Relaxed structures from a DFT study of these cases:
- C on O's site with added H near the interface of amorphous Al2O3 on amorphous InGa3Zn2O8
- C on O's site near the interface of amorphous Al2O3 on amorphous InGa3Zn2O8

They can include metastable forms and reference structures, such as a clean host or a free molecule. Learned potentials proposed many of the starting structures, and made any amorphous part.

A periodic cell (Al52CGa30HIn10O157Zn20, charge +5), relaxed in HSE06:
271
Lattice="11 0 0 0 11 0 0 0 25.3497" pbc="T T T"
Ga 8.447 3.785 0.077
O 7.819 9.277 0.23
O 0.321 10.04 0.203
In 2.49 3.927 0.273
Zn 7.403 0.245 0.559
Zn 3.634 0.905 0.743
O 9.139 5.425 0.679
Ga 9.609 9.205 0.763
Ga 3.186 7.284 0.945
Ga 5.539 5.032 1.012
O 3.732 5.549 1.019
In 0.006 6.276 1.004
O 6.484 6.816 1.075
O 5.747 3.153 1.246
O 1.474 7.877 1.257
Zn 10.9 3 1.55
O 8.961 2.89 1.596
O 0.324 1.09 1.654
O 2.917 2.474 1.701
Zn 1.327 10.236 1.845
O 9.028 10.611 2.025
Zn 8.305 6.476 2.073
O 9.822 7.849 2.123
O 6.362 0.484 2.16
O 0.605 4.655 2.248
O 4.279 8.117 2.268
O 3.047 10.896 2.43
Ga 6.096 2.188 2.737
Ga 5.741 7.157 2.834
O 5.555 5.346 3.011
Ga 10.151 0.643 3.094
Zn 8.814 3.763 3.299
Ga 3.949 9.597 3.313
In 7.387 10.093 3.277
Ga 2.852 2.016 3.447
O 7.263 8.025 3.408
O 0.288 9.971 3.558
Ga 10.656 8.177 3.704
O 8.679 5.589 3.8
O 10.307 2.234 4.039
O 4.668 2.293 3.983
O 7.326 2.72 3.97
Ga 0.974 4.913 3.967
Zn 4.196 4.582 4.053
O 0.862 6.811 4.106
O 5.453 10.106 4.235
O 2.396 3.675 4.272
O 8.676 0.053 4.715
O 3.063 8.947 4.815
Zn 1.664 10.272 4.897
O 2.722 0.931 5.095
In 7.774 6.818 5.188
Ga 7.857 1.659 5.312
Zn 2.363 7.254 5.279
O 9.639 8.113 5.256
O 5.676 7.285 5.382
O 3.412 5.645 5.526
Ga 4.597 1.304 5.599
O 0.406 4.655 5.727
Ga 5.491 9.065 5.748
Zn 10.559 2.861 5.859
O 6.343 1.039 6.179
Zn 10.641 6.399 6.277
In 9.171 9.829 6.394
O 0.554 10.397 6.528
O 8.811 2.54 6.591
In 2.397 4.09 6.605
O 7.122 9.274 6.656
Zn 4.637 6.424 6.845
O 3.956 2.569 6.889
O 8.827 6.196 6.907
O 4.635 10.275 6.899
O 6.209 5.143 7.049
O 1.251 7.257 7.013
Zn 1.834 0.87 7.074
H 8.541 5.324 7.199
O 0.948 2.584 7.364
Ga 0.754 8.919 7.609
Ga 6.481 10.733 7.689
O 8.471 0.057 8.034
C 6.268 4.727 8.215
O 3.217 5.268 8.192
O 9.994 8.827 8.189
O 4.401 7.772 8.383
Ga 4.354 1.891 8.546
In 8.071 2.165 8.478
Ga 3.88 9.652 8.501
O 3.101 0.529 8.634
O 7.375 4.249 8.678
O 6.107 1.364 8.774
Zn 2.484 7.005 8.832
O 2.089 9.108 8.809
Ga 0.24 2.56 9.114
Ga 4.612 4.791 9.314
O 0.12 0.685 9.379
O 5.644 9.914 9.398
O 9.545 3.086 9.609
Ga 9.38 7.733 9.594
Ga 9.533 10.679 9.599
O 10.161 6.096 9.835
O 4.191 3.091 9.918
O 7.694 7.097 9.947
O 1.395 3.692 10.01
In 5.78 7.896 10.088
Zn 1.809 10.939 10.095
Zn 8.548 4.96 10.17
O 8.206 0.796 10.466
Zn 6.263 0.4 10.612
O 4.833 6.03 10.64
O 9.703 9.208 10.71
O 2.001 6.754 10.806
Ga 2.764 3.051 11.093
In 0.416 5.194 11.148
O 2.957 9.727 11.13
O 2.306 1.37 11.54
In 9.335 1.897 11.768
Ga 3.504 6.102 11.874
Ga 2.036 8.416 11.936
O 10.605 0.22 12.147
O 5.303 0.992 12.127
O 10.61 3.395 12.099
O 8.173 5.064 12.066
Zn 7.711 6.926 12.081
O 6.026 8.064 12.14
O 3.195 4.342 12.319
Zn 3.743 10.953 12.467
Ga 9.934 9.466 12.672
Ga 1.114 0.924 12.915
O 0.476 8.271 12.911
O 3.226 7.491 13.01
O 8.459 8.414 13.102
O 0.471 5.437 13.201
O 8.255 1.5 13.518
O 6.327 3.46 13.499
Ga 6.34 1.552 13.574
O 2.158 10.626 13.626
Al 7.852 4.388 13.675
Ga 6.706 8.841 13.673
Al 10.951 3.823 13.82
Zn 4.517 4.126 13.785
O 0.917 2.302 14.045
Al 0.634 6.903 14.103
O 6.367 10.562 14.153
O 4.626 5.926 14.526
O 9.886 10.198 14.483
O 9.316 3.797 14.551
O 7.578 5.802 14.722
Al 3.606 7.359 14.813
Ga 9.21 0.831 14.987
O 2.038 6.507 15.111
O 10.34 7.211 15.198
O 6.124 7.907 15.2
O 3.477 9.104 15.192
O 5.518 1.639 15.343
O 3.344 3.615 15.385
Al 2.167 10.292 15.373
Al 5.996 6.082 15.601
O 0.615 4.072 15.664
Al 10.124 8.945 15.717
Al 6.245 0.108 15.823
Al 2.201 4.904 15.844
Al 8.779 6.588 15.84
Al 1.174 2.263 15.852
O 2.278 0.916 16.042
O 10.377 1.811 16.127
O 0.745 9.505 16.149
O 7.949 0.346 16.246
Al 4.732 2.947 16.296
O 8.551 8.356 16.261
Al 9.741 3.56 16.415
O 5.822 4.373 16.475
Al 6.881 8.415 16.818
O 5.686 9.806 16.816
O 9.074 5.184 16.89
O 4.023 7.34 16.903
Al 4.11 9.09 16.865
O 8.081 2.915 17.073
O 6.947 6.516 17.157
Al 7.363 4.518 17.366
O 2.352 5.186 17.552
O 2.896 10.088 17.55
Al 8.008 1.309 17.735
O 4.267 2.077 17.728
O 1.526 2.531 17.725
Al 2.695 0.982 17.912
Al 1.142 9.518 17.926
Al 2.877 6.778 18.138
O 10.4 3.528 18.262
O 1.461 7.803 18.291
O 6.513 0.693 18.415
O 10.395 9.117 18.484
O 1.009 0.21 18.588
Al 10.977 1.786 18.581
Al 1.274 4.202 18.599
O 7.058 8.595 18.571
O 9.415 0.857 18.665
Al 7.41 6.868 18.972
O 7.572 4.791 19.1
Al 9.542 4.991 19.126
O 9.157 6.781 19.066
Al 10.851 7.441 19.17
Al 5.091 1.598 19.254
O 0.326 5.603 19.278
Al 6.441 10.093 19.452
Al 9.534 10.27 19.513
O 3.422 0.859 19.658
O 3.673 6.66 19.677
O 4.815 9.302 19.66
O 2.309 4.044 20.075
O 0.642 1.938 20.238
O 5.941 2.925 20.188
O 6.145 6.48 20.151
O 8.002 10.139 20.346
Al 1.136 0.172 20.501
Al 6.224 4.721 20.549
O 2.204 9.697 20.616
O 5.679 0.439 20.664
Al 5.019 7.803 20.654
Al 3.888 10.433 20.711
O 9.682 4.644 20.846
Al 3.114 5.464 20.82
O 0.14 7.597 20.887
O 10.543 10.483 20.879
Al 1.577 2.941 21.284
Al 0.181 5.741 21.427
Al 6.551 1.762 21.48
O 4.552 4.74 21.584
Al 1.788 8.13 21.585
O 1.916 6.267 21.769
O 6.277 8.593 21.75
O 8.249 2.171 21.875
O 3.716 8.047 21.916
Al 7.696 9.526 21.984
Al 8.76 3.897 22.084
O 7.213 4.795 22.074
O 1.19 0.473 22.301
O 2.94 2.379 22.282
O 0.707 4.023 22.276
Al 10.759 10.233 22.619
O 4.027 10.798 22.567
Al 4.293 3.398 22.706
O 9.244 9.055 22.722
O 7.184 0.025 22.95
O 5.724 2.397 22.892
O 10.302 5.965 23.001
Al 2.663 0.797 23.098
O 0.983 8.934 23.054
Al 8.515 1.305 23.428
Al 6.743 5.708 23.51
Al 9.519 7.441 23.461
Al 4.345 8.007 23.532
Al 5.485 10.755 23.613
O 10.056 0.529 23.844
O 9.344 3.633 23.754
Al 0.044 4.347 23.851
O 7.852 7.032 23.905
O 5.371 6.665 23.99
O 5.473 9.152 24.356
O 4.175 3.523 24.456
O 2.959 8.106 24.649
O 2.207 0.68 24.769
O 7.616 1.902 24.839
Al 5.823 2.599 24.777
O 6.717 4.443 24.806
Al 1.16 8.558 24.78
O 1.142 5.317 24.895
O 10.426 7.845 24.93
O 5.204 0.863 24.971
O 0.556 2.821 24.972
Al 6.714 7.968 24.953
Al 0.441 0.959 25.107

A periodic cell (Al52CGa30HIn10O157Zn20, charge +4, net moment 1 μB), relaxed in HSE06:
271
Lattice="11 0 0 0 11 0 0 0 25.3497" pbc="T T T"
Ga 8.424 3.772 0.114
In 2.6 3.844 0.328
O 7.816 9.374 0.302
O 0.386 9.879 0.275
Zn 7.218 0.296 0.559
Zn 3.683 0.685 0.712
O 5.643 7.119 0.722
Ga 9.623 9.132 0.848
Ga 5.696 5.212 0.955
Ga 3.542 7.263 1.016
O 8.972 5.339 1.143
In 10.986 6.181 1.149
O 5.891 3.228 1.216
O 1.595 7.665 1.246
O 3.763 5.33 1.331
O 9.13 2.718 1.491
Zn 0.08 2.879 1.581
O 0.518 1 1.692
O 3.108 2.361 1.749
Zn 1.573 9.649 1.857
O 3.405 10.167 1.877
O 9.906 7.789 2.243
O 9.132 10.453 2.171
O 6.457 0.582 2.342
O 0.704 4.54 2.38
Zn 8.33 6.487 2.581
Ga 6.181 2.325 2.747
O 4.018 7.716 2.807
O 6.014 5.445 2.88
Ga 10.433 0.385 3.027
Zn 8.91 3.8 2.965
O 7.275 7.966 3.114
Zn 4.236 4.731 3.283
In 7.403 9.992 3.333
Ga 2.914 2.052 3.515
Ga 5.683 7.206 3.465
O 0.509 9.849 3.594
Ga 3.98 9.982 3.583
Ga 10.627 8.201 3.875
O 4.726 2.804 3.969
O 7.397 2.838 4.098
Ga 1.163 4.917 4.095
O 9.015 5.31 4.076
O 0.845 6.829 4.127
O 10.055 1.765 4.198
Zn 2.674 7.343 4.166
O 3.026 0.455 4.306
O 5.599 9.784 4.377
O 1.782 3.021 4.579
O 3.044 5.369 4.705
O 8.529 10.716 4.954
Ga 8.332 1.538 5.123
O 3.184 8.95 5.085
Zn 1.735 10.289 5.137
O 5.419 7.187 5.327
O 9.87 8.106 5.534
Ga 5.462 2.619 5.68
Zn 10.893 2.711 5.686
In 8.19 4.601 5.743
O 0.393 4.679 5.803
Ga 5.078 8.938 6.013
O 6.674 1.338 6.183
Zn 10.823 6.488 6.247
O 6.201 4.33 6.413
Zn 4.131 6.355 6.377
O 8.974 2.766 6.456
In 2.326 3.903 6.511
In 8.941 9.58 6.637
O 0.579 10.389 6.646
O 4.018 2.64 6.822
O 4.62 10.521 6.995
O 6.899 9.161 7.114
O 9.02 5.93 7.197
H 8.495 6.736 7.182
O 1.194 7.205 7.375
O 0.948 2.535 7.45
Ga 6.387 10.941 7.474
Zn 1.434 0.686 7.73
O 3.231 5.347 7.722
Ga 0.73 8.89 7.735
C 6.193 4.603 7.779
O 4.353 7.999 7.776
O 8.551 0.176 8.079
In 8.079 2.216 8.417
O 7.287 4.195 8.419
O 9.99 8.959 8.448
Ga 4.345 1.926 8.489
Ga 3.843 9.837 8.566
O 3.07 0.678 8.819
O 6.074 1.328 8.76
Ga 4.627 4.882 8.889
Zn 2.486 7.033 8.856
O 2.083 9.319 8.886
In 5.979 7.883 9.148
Ga 0.299 2.785 9.222
Zn 8.891 5.239 9.169
O 9.576 3.34 9.427
O 0.162 0.862 9.557
O 5.44 9.825 9.634
O 4.221 3.283 9.72
O 7.775 7.146 9.744
Ga 9.504 10.937 9.762
O 1.502 3.986 9.895
Ga 9.437 7.975 9.938
O 4.682 6.347 9.991
O 10.146 6.327 10.178
Zn 1.866 0.024 10.34
O 8.209 1.122 10.496
Zn 6.251 0.393 10.616
O 2.024 6.931 10.748
Ga 2.872 3.309 10.987
O 9.675 9.506 10.985
In 0.624 5.425 11.279
O 2.922 9.79 11.319
O 2.278 1.663 11.487
In 9.133 2.585 11.768
Zn 7.726 6.296 11.828
Ga 4.296 6.378 11.842
Ga 2.125 8.329 12.004
O 5.232 1.071 12.09
O 10.903 3.583 12.08
O 8.13 4.463 12.099
O 3.481 4.657 12.091
O 5.979 7.075 12.24
Zn 3.672 0.064 12.581
O 10.251 1.006 12.812
Ga 1.033 1.407 12.883
O 8.402 7.89 12.861
Ga 9.791 9.116 12.891
O 3.43 7.499 13.046
O 0.536 8.312 13.012
O 0.614 5.649 13.338
Ga 6.144 1.872 13.449
Ga 6.662 8.296 13.534
O 1.965 10.958 13.543
O 7.995 2.093 13.588
O 5.98 3.69 13.659
Zn 4.109 4.122 13.819
Al 7.805 4.101 13.831
O 6.513 10.089 13.774
Al 0.14 4.047 13.9
O 1.369 2.755 14.007
Al 0.674 7.062 14.332
O 9.689 10.015 14.472
Ga 9.416 0.927 14.616
O 9.493 3.983 14.58
O 7.491 5.64 14.751
Al 3.732 7.511 14.906
O 4.201 5.713 15.021
O 5.501 1.378 15.143
O 5.771 7.619 15.071
O 3.411 9.313 15.123
Al 2.039 10.454 15.212
O 2.077 6.817 15.303
Al 6.462 10.859 15.341
O 10.299 7.283 15.355
O 3.301 3.433 15.525
Al 5.882 5.796 15.627
O 10.554 1.903 15.849
Al 1.502 2.509 15.813
O 0.827 4.287 15.8
Al 8.734 6.508 15.778
O 8.056 0.389 15.917
Al 2.525 5.134 15.859
Al 9.966 8.994 15.994
O 2.328 0.961 16.053
O 8.274 8.247 16.093
O 0.699 9.641 16.059
Al 4.803 2.712 16.206
Al 9.828 3.546 16.383
O 5.857 4.135 16.475
O 5.768 9.802 16.535
Al 6.624 8.226 16.752
Al 4.11 9.362 16.772
O 9.033 5.166 16.921
O 8.148 2.86 16.968
O 4.091 7.635 16.988
O 6.766 6.384 17.152
Al 7.375 4.407 17.372
Al 8.046 1.205 17.498
O 2.638 5.296 17.596
O 4.384 1.952 17.693
O 2.942 10.201 17.653
O 1.621 2.578 17.762
Al 1.195 9.618 17.795
Al 2.76 1.032 17.93
Al 2.937 6.963 18.148
O 10.278 9.119 18.117
O 10.406 3.47 18.189
O 6.621 0.612 18.345
O 1.487 7.955 18.255
Al 1.302 4.329 18.374
O 9.459 0.82 18.49
O 6.933 8.532 18.476
O 0.99 0.221 18.595
Al 0.017 1.812 18.554
O 0.232 5.717 18.628
Al 7.358 6.837 18.932
Al 9.568 5.052 18.953
Al 10.852 7.428 18.973
O 7.601 4.785 19.084
O 9.102 6.856 19.065
Al 5.227 1.55 19.229
Al 6.489 10.067 19.394
Al 9.572 10.257 19.358
O 3.494 0.928 19.691
O 4.838 9.357 19.656
O 3.594 6.793 19.756
O 6.063 2.914 20.137
O 2.054 4.229 20.055
O 6.093 6.453 20.117
O 8.076 10.059 20.231
O 0.599 1.905 20.261
Al 1.107 0.157 20.485
Al 6.265 4.705 20.517
O 5.837 0.462 20.644
Al 5.028 7.837 20.634
O 2.211 9.736 20.606
O 9.891 4.694 20.682
O 0.275 7.498 20.697
Al 3.885 10.457 20.679
Al 3.079 5.498 20.81
O 10.556 10.341 20.789
Al 1.477 3.024 21.227
O 4.504 4.615 21.409
Al 6.692 1.823 21.456
Al 0.171 5.812 21.524
Al 1.842 8.133 21.519
O 6.344 8.602 21.662
O 1.927 6.255 21.899
O 3.706 8.182 21.884
Al 7.74 9.55 21.892
O 8.371 2.309 21.951
O 7.315 4.855 22.026
Al 8.98 4.147 22.107
O 1.139 0.394 22.301
O 2.831 2.433 22.263
O 0.606 4.005 22.357
O 4.05 10.912 22.495
Al 4.276 3.372 22.635
Al 10.766 10.153 22.587
O 9.232 9.041 22.729
O 5.743 2.409 22.848
O 9.96 5.996 22.82
O 7.262 0.059 22.894
Al 2.626 0.809 23.034
O 0.96 8.811 23.05
Al 8.59 1.329 23.439
Al 6.713 5.767 23.418
O 5.147 6.399 23.485
Al 9.388 7.453 23.523
Al 4.328 7.903 23.472
Al 5.521 10.776 23.488
O 10.092 0.459 23.899
O 9.421 3.695 23.881
Al 0.168 3.993 24.008
O 7.721 7.101 24.057
O 5.465 9.14 24.186
O 4.191 3.471 24.416
O 2.281 0.562 24.717
Al 5.844 2.615 24.732
O 3.022 7.951 24.681
O 7.634 1.956 24.822
O 6.763 4.553 24.787
Al 1.204 8.367 24.774
O 5.335 0.814 24.964
O 0.708 2.614 25.02
O 1.054 5.146 25.011
O 10.387 7.711 24.987
Al 6.666 8.16 25.042
Al 0.542 0.739 25.172

A periodic cell (Al52CGa30HIn10O157Zn20, charge +3), relaxed in HSE06:
271
Lattice="11 0 0 0 11 0 0 0 25.3497" pbc="T T T"
Ga 8.402 3.825 0.142
O 0.353 9.866 0.238
O 7.792 9.341 0.278
In 2.55 3.826 0.397
Zn 7.281 0.298 0.557
Zn 3.671 0.648 0.732
O 5.622 7.102 0.682
Ga 9.599 9.103 0.814
Ga 5.664 5.201 0.985
Ga 3.563 7.274 0.992
O 8.969 5.393 1.078
O 5.869 3.208 1.234
In 10.987 6.171 1.195
O 1.593 7.673 1.216
O 3.745 5.336 1.326
O 9.05 2.723 1.493
Zn 10.988 2.846 1.554
O 0.457 0.976 1.668
O 3.108 2.308 1.784
Zn 1.525 9.677 1.831
O 3.366 10.123 1.881
O 9.06 10.49 2.078
O 9.814 7.8 2.216
O 6.403 0.492 2.282
O 0.774 4.434 2.286
Zn 8.298 6.375 2.624
Ga 6.081 2.212 2.728
O 4.068 7.736 2.795
O 5.969 5.432 2.912
Ga 10.353 0.374 3.003
Zn 8.844 3.512 3.151
Zn 4.22 4.635 3.284
O 7.277 7.865 3.309
In 7.4 9.926 3.281
O 0.42 9.844 3.531
Ga 2.92 1.958 3.559
Ga 5.645 7.139 3.628
Ga 3.897 9.819 3.605
O 0.777 6.725 3.784
Ga 10.617 8.146 3.829
Zn 2.589 7.23 3.936
O 4.699 2.744 3.982
Ga 1.11 4.853 4.026
O 9.006 5.149 4.034
O 9.986 1.809 4.134
O 7.26 2.631 4.149
O 2.995 0.341 4.323
O 5.58 9.77 4.316
O 1.747 2.912 4.598
O 2.943 5.304 4.569
O 8.602 10.654 4.893
O 2.957 8.788 5.022
Zn 1.625 10.22 5.088
Ga 8.338 1.459 5.204
O 5.212 7.229 5.476
Ga 5.698 2.689 5.639
O 10.085 8.086 5.55
Zn 10.969 2.678 5.68
O 0.435 4.702 5.763
In 8.517 4.736 5.934
Ga 5.505 8.982 5.986
O 6.768 1.304 6.336
In 2.452 3.957 6.399
O 6.472 4.314 6.359
O 9.086 2.701 6.463
Zn 10.896 6.475 6.468
Zn 3.503 7.086 6.494
In 9.066 9.529 6.612
O 0.553 10.427 6.649
O 4.181 2.72 6.754
O 7.058 9.193 7.008
O 4.748 10.36 7.018
O 9.281 5.925 7.343
O 1.493 7.313 7.26
O 1.059 2.562 7.444
H 6.662 5.886 7.592
Zn 1.497 0.698 7.706
C 6.378 4.829 7.694
O 3.224 5.416 7.659
Ga 0.803 8.924 7.727
Ga 6.493 10.865 7.682
O 8.564 0.138 8.157
O 4.239 7.975 8.269
Ga 4.407 1.933 8.395
In 8.066 2.258 8.364
O 10.073 8.855 8.39
O 7.336 4.222 8.516
Ga 3.889 9.81 8.596
Ga 4.677 4.858 8.682
O 3.163 0.667 8.758
O 6.105 1.364 8.819
O 2.03 9.458 8.942
Zn 2.595 6.984 8.983
Zn 8.998 5.237 9.111
Ga 0.327 2.79 9.171
O 9.602 3.287 9.473
O 0.182 0.88 9.566
O 4.203 3.297 9.599
O 5.605 9.919 9.622
Ga 9.51 0.004 9.83
In 5.843 7.862 9.823
O 1.488 4.001 9.918
O 7.776 7.183 9.889
Ga 9.445 7.965 9.876
O 4.72 6.083 10.071
O 10.213 6.354 10.221
Zn 1.901 0.016 10.3
O 8.205 1.146 10.565
Zn 6.28 0.498 10.672
Ga 2.911 3.289 10.904
O 2.18 6.903 10.873
O 9.687 9.502 10.963
In 0.644 5.404 11.314
O 3.006 9.789 11.33
O 2.295 1.653 11.464
In 9.125 2.65 11.735
Ga 4.064 6.323 11.802
Zn 7.736 6.34 11.787
O 5.85 7.309 12.026
O 5.21 1.162 12.115
O 10.903 3.588 12.129
O 8.121 4.516 12.132
O 3.39 4.582 12.135
Ga 2.145 8.402 12.088
Zn 3.651 0.149 12.566
O 10.234 1.032 12.801
Ga 1.014 1.444 12.846
O 8.339 7.91 12.889
Ga 9.756 9.116 12.859
O 0.524 8.322 13.021
O 3.397 7.477 13.115
O 0.631 5.654 13.368
Ga 6.142 1.917 13.478
Ga 6.588 8.354 13.482
O 1.937 10.968 13.519
O 7.99 2.135 13.601
O 5.967 3.733 13.695
Zn 4.077 4.097 13.84
Al 7.806 4.126 13.844
O 6.47 10.141 13.762
Al 0.141 4.052 13.927
O 1.364 2.746 14.023
Al 0.669 7.072 14.35
O 9.663 10.025 14.441
Ga 9.402 0.946 14.591
O 9.489 4.013 14.603
O 7.475 5.656 14.76
Al 3.713 7.509 14.945
O 4.173 5.706 15.046
O 5.744 7.62 15.022
O 3.373 9.319 15.135
O 5.494 1.403 15.166
Al 2.008 10.466 15.194
O 10.275 7.296 15.348
Al 6.444 10.878 15.342
O 2.052 6.824 15.354
O 3.283 3.428 15.552
Al 5.865 5.793 15.62
O 10.534 1.91 15.848
Al 1.485 2.503 15.823
O 0.819 4.285 15.816
Al 8.713 6.521 15.783
O 8.046 0.393 15.911
Al 2.509 5.133 15.876
Al 9.937 9.012 15.963
O 2.308 0.955 16.059
O 8.257 8.263 16.101
O 0.666 9.658 16.053
Al 4.786 2.72 16.232
Al 9.807 3.551 16.389
O 5.836 4.144 16.495
O 5.745 9.802 16.516
Al 6.605 8.236 16.748
Al 4.085 9.378 16.777
O 9.007 5.175 16.928
O 8.128 2.863 16.973
O 4.081 7.646 16.984
O 6.739 6.403 17.142
Al 7.356 4.408 17.378
Al 8.027 1.204 17.497
O 2.626 5.294 17.612
O 4.36 1.951 17.709
O 2.918 10.204 17.669
O 1.601 2.578 17.77
Al 1.167 9.625 17.794
Al 2.736 1.03 17.944
Al 2.917 6.968 18.143
O 10.266 9.127 18.13
O 10.388 3.475 18.19
O 1.469 7.959 18.244
O 6.6 0.608 18.341
Al 1.275 4.333 18.376
O 9.44 0.827 18.49
O 6.904 8.537 18.476
O 0.966 0.227 18.598
Al 10.996 1.818 18.562
O 0.206 5.726 18.607
Al 9.544 5.063 18.949
Al 7.332 6.843 18.932
Al 10.829 7.436 18.966
O 7.578 4.796 19.083
O 9.077 6.865 19.062
Al 5.208 1.546 19.241
Al 6.468 10.066 19.412
Al 9.559 10.266 19.362
O 4.805 9.366 19.641
O 3.468 0.928 19.704
O 3.571 6.794 19.751
O 6.046 2.914 20.135
O 2.016 4.237 20.061
O 6.064 6.45 20.11
O 8.064 10.071 20.228
O 0.576 1.909 20.267
Al 1.088 0.162 20.493
Al 6.239 4.703 20.523
O 5.821 0.466 20.644
Al 5.006 7.842 20.619
O 2.179 9.734 20.596
O 9.875 4.693 20.668
O 0.256 7.492 20.687
Al 3.853 10.448 20.685
Al 3.057 5.499 20.809
O 10.536 10.348 20.796
Al 1.45 3.029 21.238
O 4.473 4.604 21.407
Al 6.67 1.829 21.47
Al 0.152 5.807 21.517
Al 1.817 8.136 21.514
O 6.331 8.623 21.613
O 8.351 2.324 21.947
O 1.908 6.259 21.897
O 3.686 8.2 21.863
Al 7.725 9.562 21.891
O 7.293 4.854 22.024
Al 8.971 4.174 22.116
O 1.127 0.393 22.305
O 2.801 2.441 22.273
O 0.568 4.011 22.359
O 4.028 10.917 22.492
Al 10.745 10.153 22.594
Al 4.241 3.385 22.664
O 9.211 9.036 22.727
O 9.913 5.986 22.789
O 7.239 0.071 22.881
O 5.713 2.425 22.853
Al 2.609 0.815 23.047
O 0.943 8.806 23.038
Al 8.573 1.358 23.44
Al 6.681 5.751 23.421
O 5.122 6.398 23.424
Al 4.308 7.902 23.449
Al 9.364 7.441 23.519
Al 5.5 10.785 23.492
O 10.065 0.461 23.883
O 9.393 3.694 23.891
Al 0.147 3.991 24.02
O 7.692 7.091 24.026
O 5.452 9.132 24.152
O 4.147 3.463 24.444
O 2.261 0.549 24.724
O 3.013 7.948 24.656
O 7.605 1.951 24.817
Al 5.811 2.605 24.751
O 6.723 4.553 24.8
Al 1.188 8.346 24.764
O 5.297 0.812 24.955
O 0.68 2.598 25.006
O 1.033 5.147 25.006
O 10.381 7.689 24.965
Al 6.643 8.146 25.015
Al 0.518 0.728 25.161
